Hf-doped Ru(10-10) (one substitutional dopant, site 3.0 Å below the surface) | rev-vdW-DF2 | height of Hf above the clean surface's top atoms: -2.97 Å | displacement of Hf from the lattice site: 0.03 Å | distance from Hf to the nearest Ru: 2.69 Å | Bader charge of Hf: 1.42 e | largest displacement of a host atom: 0.09 Å
hafnium substituted for one ruthenium atom 0.2 Å beneath the CsCl-type RuSi(110) surface terminated by both ruthenium and silicon | rev-vdW-DF2 | height of Hf above the clean surface's top atoms: 0.15 Å | displacement of Hf from the lattice site: 0.32 Å | distance from Hf to the nearest Si: 2.73 Å | distance from Hf to the nearest Ru: 2.92 Å | Bader charge of Hf: 1.36 e | largest displacement of a host atom: 0.33 Å